{"formula": "C6 Ca1", "sg": "P63/mmc", "xc": "PBEsol", "DOS within ~0.4 eV of EF [states/eV per atom]": 0.210, "modulus of rigidity (Hill average) [GPa]": 105.3, "Young's modulus (Voigt–Reuss–Hill average) [GPa]": 260.2, "C11 [GPa]": 742.8, "C12 [GPa]": 100.1, "C13 [GPa]": 34.84}
{"formula": "Ir1 Li2 Mg1", "sg": "P-43m", "case": "Cd substituting for Mg (next to 4 Ir, 4 Li and 6 Mg), 1 out of 8", "xc": "HSE12s", "DOS within ~0.4 eV of EF [states/eV per atom]": 0.259}
{"formula": "Se3 Y4 Zn1", "sg": "I4/mmm", "case": "neutral Y vacancy defect (next to 5 Se and 1 Zn), 32 atoms/cell", "xc": "r2SCAN", "DOS within ~0.4 eV of EF [states/eV per atom]": 0.488}
{"formula": "Al1 Pt4 Sr2 Zn3", "sg": "P-4m2", "case": "Cu substituting for Pt (site 2 of 3), dopant: Cu, 25%", "xc": "HSE06", "DOS within ~0.4 eV of EF [states/eV per atom]": 0.344}
{"formula": "Cr1 P1 Pd1 Pt4", "sg": "P4/mmm", "case": "Ni substituting for Pt, 1 out of 16", "xc": "r2SCAN", "DOS within ~0.4 eV of EF [states/eV per atom]": 0.618, "spin polarization around the Fermi energy [%]": 66.43, "total spin moment ms of the cell [μB]": 13.65, "maximum site-projected spin moment [μB]": 3.425}
{"formula": "Co3 Cu1 Ni1", "sg": "Cm", "xc": "r2SCAN", "DOS within ~0.4 eV of EF [states/eV per atom]": 0.805, "spin polarization around the Fermi energy [%]": -66.72, "modulus of rigidity (Hill average) [GPa]": 84.89, "Young's modulus (Voigt–Reuss–Hill average) [GPa]": 223.3, "maximum site-projected spin moment [μB]": 1.972, "energy relative to the composition-weighted average of Co4Ni and Cu4Ni in their I4/m forms [meV/atom]": 65.36}
{"formula": "Zr3Pt4Si4", "sg": "Immm", "xc": "LDA", "DOS within ~0.4 eV of EF [states/eV per atom]": 0.352}
{"formula": "Cr1 Fe2 Pd8", "sg": "C2/m", "xc": "HSE06", "remark": "not the ground state", "DOS within ~0.4 eV of EF [states/eV per atom]": 0.410, "spin polarization around the Fermi energy [%]": -27.59, "maximum site-projected spin moment [μB]": 3.771}
{"formula": "Hf3Fe2Ni", "sg": "P4/mmm", "case": "neutral Hf vacancy (next to 8 Fe), 24-atom cell", "xc": "HSE12", "DOS within ~0.4 eV of EF [states/eV per atom]": 0.428}
{"formula": "L12 TiPd3", "sg": "Pm-3m", "xc": "SCAN", "remark": "doubtful: the average over energy may be far from the value at the Fermi level itself, and can even change the other way", "DOS within ~0.4 eV of EF [states/eV per atom]": 0.732}
{"formula": "Ag1 As4 Cu3 La2", "sg": "P-4m2", "case": "neutral Cu vacancy defect (4-fold site), 30 atoms/cell", "xc": "SOGGA", "DOS within ~0.4 eV of EF [states/eV per atom]": 0.220}
{"formula": "Nb4NiP", "sg": "P4/mcc", "xc": "HISS", "DOS within ~0.4 eV of EF [states/eV per atom]": 0.587}
{"formula": "Hf4 N3 O2", "sg": "Cm", "xc": "mBEEF", "DOS within ~0.4 eV of EF [states/eV per atom]": 0.213}
{"formula": "Bi2 Rh1", "sg": "P-1", "xc": "r2SCAN+SOC", "DOS within ~0.4 eV of EF [states/eV per atom]": 0.347}
{"formula": "Cu2 Ga2 Sc1 Y1", "sg": "P-3m1", "xc": "PBEsol", "DOS within ~0.4 eV of EF [states/eV per atom]": 0.566}
{"formula": "Ni1 Ti1", "sg": "P21/m", "xc": "PBEsol", "DOS within ~0.4 eV of EF [states/eV per atom]": 0.936}
{"formula": "V3Ni5", "sg": "Pbam", "case": "neutral V-on-Ni antisite (site 3 of 3), 32-atom cell", "xc": "HSE06", "DOS within ~0.4 eV of EF [states/eV per atom]": 0.662}
{"formula": "CsCl-type ruthenium aluminide", "case": "Nb substituting for Al, 1 out of 16", "xc": "AM05", "DOS within ~0.4 eV of EF [states/eV per atom]": 0.739}
{"formula": "Sn5Ge4Si3", "sg": "Cm", "xc": "r2SCAN+rVV10+SOC", "DOS within ~0.4 eV of EF [states/eV per atom]": 0.126}
{"formula": "S1 Se7 Ta2 W2", "sg": "P3m1", "case": "Sb substituting for Se (site 3 of 7), 1 out of 21", "xc": "r2SCAN", "DOS within ~0.4 eV of EF [states/eV per atom]": 0.482}
{"formula": "Al2 Ca3 Ga4", "sg": "C2/m", "case": "neutral Ca vacancy defect (12-fold site), 27 atoms/cell", "xc": "r2SCAN", "DOS within ~0.4 eV of EF [states/eV per atom]": 0.342}
{"formula": "Fe1 Ga1", "sg": "R-3m", "case": "Ge substituting for Ga (site 1 of 3), 1 out of 13", "xc": "SOGGA", "DOS within ~0.4 eV of EF [states/eV per atom]": 0.763, "spin polarization around the Fermi energy [%]": -33.77, "total spin moment ms of the cell [μB]": 22.99, "maximum site-projected spin moment [μB]": 2.053}
{"formula": "Al1 Cu6 Mg1", "sg": "P-6m2", "case": "neutral Mg on the Cu site (site 1 of 2), 24 atoms/cell", "xc": "PBEsol", "DOS within ~0.4 eV of EF [states/eV per atom]": 0.307}
{"formula": "Ge4 Ni3 Ti1 Y2", "sg": "P-4m2", "case": "Mn substituting for Ni (8-fold site), 1 out of 12", "xc": "HSE06", "DOS within ~0.4 eV of EF [states/eV per atom]": 0.355}